Computed values

When the reaction CHCHCHCHC* → CHCHCH* + CHC* on Al/Ir-terminated IrAl(110) is calculated with RPBE//rev-vdW-DF2 (remark: not checked against measurements), the reaction energy (each species adsorbed separately) is -0.24 eV. When the reaction acetone → C3H5O* + H* (by C-H scission) on pristine Ru(0001) (in-plane cell area 1.01 nm²) is calculated with r2SCAN+rVV10 (remark: not checked against measurements), the reaction energy (from the separated reactants to the adsorbed products, with the surface annealed) is -1.96 eV. When the reaction O-H* + Mo(MeCp)(CO)2(NO) → O-Mo(CO)2(NO)* + MeCpH (Mo(MeCp)(CO)2(NO) = dicarbonyl(methylcyclopentadienyl)(nitrosyl)molybdenum) at a full inhibitor layer of (dimethylamino)trimethylsilane (bound by SiMe3(NMe2) + H* → SiC3H9* + C2H7N; 2.7 per nm²), less one molecule per cell, on amorphous Al2O3 with 7.2 OH per nm² (1.11 nm² cell) is calculated with rev-vdW-DF2//r2SCAN+rVV10 (remark: not checked against measurements; one patch of a glass that a learned potential made; the slab has a lower form), the reaction energy (from the separated reactants to the adsorbed products) is 0.51 eV and the reaction energy (from the separated reactants to the separated products) is 0.99 eV. When the reaction O-H* + Hf(NMe2)4 → O-Hf(NMe2)3* + HNMe2 (Hf(NMe2)4 = tetrakis(dimethylamido)hafnium) at a full inhibitor layer of bis(dimethylamino)dimethylsilane (bound by SiMe2(NMe2)2 + 2 H* → SiC4H13N* + C2H7N; 2.0 per nm²), less one molecule per cell, on amorphous WO3 with an OH density of 4.1 nm⁻², as a model of native W oxide (in-plane cell area 1.46 nm²) is calculated with rev-vdW-DF2//r2SCAN+rVV10 (remark: not checked against measurements; one patch of a glass that a learned potential made), the reaction energy (from the separated reactants to the adsorbed products) is -0.94 eV and the reaction energy (from the separated reactants to the separated products) is -1.41 eV. We ran optB88-vdW//r2SCAN+rVV10 on the reaction MoO2Cl2 → MoO2Cl* + Cl* at a full inhibitor layer of butylphosphonic acid (bound by BuPO3H2 → PC4H10O3* + ½ H2; 5.4 per nm²) on pristine W(110) (in-plane cell area 1.48 nm²) (remark: not checked against measurements; a product has no bond to the surface, and might desorb; includes a rearrangement of the surface; the inhibitors move aside, over an unknown barrier) and found that its reaction energy (from the separated reactants to the adsorbed products) is -0.70 eV. We ran HSE06-D3(BJ)//r2SCAN+rVV10 on the reaction Ru(tmm)(CO)3 → Ru(tmm)(CO)2* + CO (Ru(tmm)(CO)3 = tricarbonyl(trimethylenemethane)ruthenium) at a full inhibitor layer of aniline (bound by aniline → C6H6N* + H*; 1.4 per nm²) on dried amorphous SiO2, with strained, exposed Si and 1.4 free OH per nm² (1.45 nm² cell) (remark: not checked against measurements; one patch of a glass that a learned potential made; the slab has a lower form) and found that its reaction energy (from the separated reactants to the adsorbed products) is 0.60 eV and its reaction energy (from the separated reactants to the separated products) is 0.74 eV. When the bond scission of adsorbed SiH2OH that gives SiH2* and OH* on Si-terminated WSi2(112) with the tetragonal crystal structure is calculated with optB88-vdW//rev-vdW-DF2 (remark: not checked against measurements), the reaction energy (each species adsorbed separately) is -0.39 eV. When the reaction C5H13O2Si* + H2O → C5H14O3Si + H* at a full inhibitor layer of trimethoxy(propyl)silane (bound by Si(nPr)(OMe)3 → SiC5H13O2* + CH2O* + ½ H2; 2.0 per nm²) on pristine Mo(110) (in-plane cell area 1.54 nm²) is calculated with RPBE//r2SCAN+rVV10 (remark: r2SCAN+rVV10 missed its lab check on layers' densities and losses), the reaction energy (from the separated reactants to the adsorbed products) is 0.11 eV, the reaction energy (from the separated reactants to the separated products) is -1.44 eV, the reaction energy (from the separated reactants to the separated products, with the surface annealed) is -1.84 eV and the desorption energy of the gaseous product is -1.55 eV. We ran RPBE//r2SCAN+rVV10 on the reaction Ta(NMe2)5 → C10H29N5Ta* + H* (by C-H scission; Ta(NMe2)5 = pentakis(dimethylamido)tantalum) on pristine Cu(111) (in-plane cell area 0.88 nm²) (remark: not checked against measurements) and found that its reaction energy (from the separated reactants to the adsorbed products) is 1.58 eV. We ran RPBE//rev-vdW-DF2 on the elementary step CH3OH* + * → CH2OH* + H* on RuAl(100) with Al termination (remark: not checked against measurements) and found that its reaction energy (each species adsorbed separately) is -0.03 eV. We ran rev-vdW-DF2//r2SCAN+rVV10 on the reaction [C2H3O2]* + MoO2Br2 → Br* + [C2H3O2]MoO2Br* at a full inhibitor layer of acetic acid (bound by AcOH → C2H3O2* + ½ H2; 5.6 per nm²) on pristine TiN(100) (in-plane cell area 1.78 nm²) (remark: not checked against measurements; in the adsorbed product the ligand only bridges to the surface) and found that its reaction energy (from the separated reactants to the adsorbed products) is 0.03 eV. When the loss of one O atom from adsorbed CF3C(O)O to the Ir(211) surface, leaving CF3CO* and O* is calculated with optB88-vdW//rev-vdW-DF2 (remark: not checked against measurements), the reaction energy (each species adsorbed separately) is -0.18 eV. When the reaction SiH2Cl* → SiH2* + Cl* (decomposition of an adsorbed fragment; the group's Cl moves to a surface Si atom that is three or more bonds from its site, and its Si atom bonds to a surface Si atom that is two bonds from its site) at the two atoms of one dimer (Ge-SiH2Cl and Ge-Cl) on otherwise clean Si(001)-2×1 (2.36 nm² cell) is calculated with r2SCAN+rVV10 (remark: not checked against measurements; a state with two lone dangling bonds may have a lower, spin-polarized form), the reaction energy is -0.71 eV. When the reaction O-H* + O-Si(SiCl3)Cl2* → (O)2Si(SiCl3)Cl* + HCl (later ligand exchange; following O-H* + Si2Cl6 → O-Si(SiCl3)Cl2* + HCl; the grafted Si is bonded to one O of the surface; SiCl3 = trichlorosilyl) on Si(100)-(2×1), OH + H on every dimer, non-alternating (all OH on the same side of the dimer row) (in-plane supercell area 1.18 nm²) is calculated with ωB97M-V//r2SCAN+rVV10 with a CCSD(T) cluster correction (remark: not checked against measurements; may be largely strain), the reaction energy (to the separated products) is 0.47 eV and the reaction energy (to the adsorbed products, before desorption) is 0.65 eV. When the loss of one H atom from adsorbed CH2CHCH to the Co(0001) surface, leaving CHCHCH* and H* is calculated with r2SCAN+rVV10//rev-vdW-DF2 (remark: not checked against measurements), the reaction energy (each species adsorbed separately) is 0.04 eV. When the ligand transfer F* + AlCl(CH3)2 → Cl* + AlF(CH3)2, which hands Cl to a top Zr atom (originally bonded to 5 F and 3 O) on fluorinated monoclinic ZrO2(-111), with 18.0 F per nm² (1.33 nm² cell) is calculated with r2SCAN+rVV10 (remark: not checked against measurements; other bonds change too; the product has a lower form; the starting site has a lower form; the surface is metastable, as it has a lower form), the reaction energy (from the separated reactants to the separated products) is 0.98 eV and the desorption energy of the gaseous product is 2.40 eV.